First-principles data

Ru2CoCuAl4, (110) thin film, approximately 8 Å thick, with Ir on the outermost Al sites; optPBE-vdW; net magnetic moment μ 0.12 μB/atom
Fe2P2O7 (ferrous pyrophosphate) (C2/m, no. 12), (010) surface plane, 4.0 Å thin film; PBEsol+SOC; net magnetic moment μ 0.73 μB/atom
Mn3Ni2 (P4/mmm, no. 123), (110) surface plane, 7.8 Å thin film; DFT-PBEsol (remark: doubtful); net magnetic moment μ 1.78 μB/atom
MnAu3 (P6_3/mmc, no. 194), (0001) surface plane, 4.7 Å thin film; DFT-HSE06 (remark: not the ground state); net magnetic moment μ 1.20 μB/atom